We ran HSE06-D3(BJ)//r2SCAN+rVV10 on the etch step (*O)TiF3 + HF(g) + H2O(g) → *OH + H2O(g) + TiF4(g) (HF breaking the last Ti-O back bond, with H2O as the proton's relay; once the site has reacted with 2 HF; Ti in place of the reacting Si atom; the site also has a dative bond to *OH) on α-cristobalite SiO₂ cut along the (101) plane and hydroxylated to 4.9 Q³ Si–OH groups per nm² (1.63 nm² cell) (remark: r2SCAN+rVV10 missed its lab check on barriers; a higher saddle may lie on the way; the saddle covers only a later part of the step) and found that its activation barrier (from an intermediate) is 0.62 eV, its transition-state energy relative to the separated reactants is -0.63 eV and its effective activation energy E_a,eff (largest rise from any state to any subsequent state, desorption included) is 1.79 eV.
When the reaction AsH3 → AsH2* + H* (opening one of the surface's Si-Si bonds) on Si(110) covered by a monolayer of hydrogen (one atom bound to each uppermost Si) (1.25 nm² cell) is calculated with r2SCAN+rVV10 (remark: this method missed its lab check on barriers), the activation barrier relative to the adsorbed state is 2.17 eV and the transition-state energy relative to the separated reactants is 2.02 eV.